rev-vdW-DF2 run on adsorbed AlH(CH3) on Al/Ir-terminated IrAl(110) (remark: a bond is so stretched that an adsorbate may be little more than its pieces) finished: shortest Al-Ir distance (adsorbate Al, surface Ir) = 2.40 Å, shortest bond from adsorbate Al to surface Al = 2.94 Å, shortest H-Ir distance (adsorbate H, surface Ir) = 1.64 Å, d(Al–C) in the adsorbate = 1.95 Å, d(C–H) in the adsorbate = 1.10 Å
r2SCAN+rVV10 run on AlMeCl2 adsorbed on bare Ir(111), adsorbed without dissociation, 0.98/nm² finished: shortest adsorbate–surface Al–Ir distance = 2.44 Å, shortest adsorbate–surface Cl–Ir distance = 2.49 Å, shortest adsorbate–surface C–Ir distance = 2.18 Å, largest Al-C bond length change, adsorbed minus free molecule = 0.344 Å, largest Al-Cl bond length change, adsorbed minus free molecule = 0.153 Å, largest C-H bond length change, adsorbed minus free molecule = 0.016 Å